We ran RPBE//rev-vdW-DF2 on the reaction AlH(N(CH3)3)* → Al(N(CH3)3)* + H* on Al-terminated Al3Ta(110) (remark: this method puts whole depositions too far uphill) and found that its reaction energy (each species adsorbed separately) is 0.27 eV. When the etch step H(g) → H (on its neighbour Si), with the surface's Ge-Si parted (the first reaction of H• near the Ge-Si back bond of (*Si)2(*SiF)GeF) on Si$_{0.5}$Ge$_{0.5}$(100)-(2×1) with one F per dimer atom (at a site where one Si atom starts bonded to Si at 2.35, Ge at 2.39, Ge at 2.40, Ge at 2.40 Å, 1.22 nm² cell) is calculated with HSE06-D3(BJ)//r2SCAN+rVV10 (remark: not checked against measurements; one random arrangement of the alloy), the reaction energy (from the separated reactants to the product) is -1.10 eV. When the elementary step CHC* → C2* + H* at the Al/Ir-terminated (110) surface of IrAl is calculated with RPBE//rev-vdW-DF2 (remark: not checked against measurements), the reaction energy (each species adsorbed separately) is 0.08 eV. We ran rev-vdW-DF2 on the reaction Ti(CH2)* → Ti* + CH2* on Al-terminated γ-TiAl(110) (remark: this method puts whole depositions too far uphill) and found that its reaction energy (each species adsorbed separately) is 0.33 eV. We ran rev-vdW-DF2 on the surface reaction H$_{2}$O(ads) + F(ads) → HF(ads) + OH(ads) on Cu(111) (remark: not checked against measurements) and found that its reaction energy (each species adsorbed separately) is 0.24 eV. We ran RPBE//rev-vdW-DF2 on the reaction Ta((CH3)3CN)N* → TaN* + (CH3)3CN* on N-terminated ε-TaN(10-11) (remark: this method puts whole depositions too far uphill) and found that its reaction energy (each species adsorbed separately) is -0.03 eV. When the reaction WO2F* → WOF* + O* on W(110) is calculated with r2SCAN+rVV10//rev-vdW-DF2 (remark: this method puts whole depositions too far uphill), the reaction energy (each species adsorbed separately) is -0.75 eV. We ran r2SCAN+rVV10 on the reaction AlEt3 → C6H14Al* + H* (by C-H scission; AlEt3 = triethylaluminium) at a full inhibitor layer of butanethiol (bound by BuSH → C4H9S* + ½ H2; 5.9 per nm²), less one molecule per cell, on clean Mo(110) surface (supercell area of 1.54 nm²) (remark: not checked against measurements; the inhibitors move aside, over an unknown barrier) and found that its reaction energy (from the separated reactants to the adsorbed products) is 0.64 eV.